First-principles data

## RhPt2Cu8 (C2/m)
DFT-r2SCAN results
ηQ(Rh): 0.40
platinum electric field gradient (Vzz): 6.70 ×10²¹ V/m²
ηQ(Pt): 0.06

## AuSbO3 (C2/m), 197Au Mössbauer spectrum
DFT-r2SCAN results
quadrupole splitting ΔEQ of Au: -2.43 mm/s
gold electric field gradient (Vzz): -22.8 ×10²¹ V/m²
ηQ(Au): 0.14

## monoclinic K2Li2IrO4 (C2/m)
DFT-r2SCAN results
magnitude of the spin contribution to the iridium magnetic moment in the presence of SOC: 0.33 μ_B
spin contribution to the total magnetic moment with SOC: 0.69 μB per formula unit

## TaNiRuIr (Pmmm), neutral Ni vacancy, Ni-rich
DFT-r2SCAN results
remark: ends as Ru on Ni's site, 4.7 Å from a vacancy of Ru
E_f: 2.2 eV

## monoclinic InIrCl6 (C2)
r2SCAN+rVV10 results
unsigned quadrupole coupling constant (QCC) of Ir: 20.4 MHz
max. NQR freq. (Ir): 10.3 MHz

## cubic BaSrMgTaO6 (F-43m)
DFT-r2SCAN results
quadratic spin-wave dispersion coefficient: 580 meV Å²
Aex: 1.7 pJ/m

## tetragonal Zr2PdAu (P4/mmm), recoil-free γ-ray resonance absorption by gold-197
DFT-r2SCAN results
quadrupole splitting ΔEQ of Au: -1.86 mm/s
gold electric field gradient (Vzz): -17.5 ×10²¹ V/m²
ηQ(Au): 0.00

## triclinic Na2S2O7 (P-1), at T = 300 K
DFT-r2SCAN results
percentage share of four-phonon interactions in the scattering of heat-conducting phonons: 24
coherence contribution to lattice thermal conductivity in percent: 36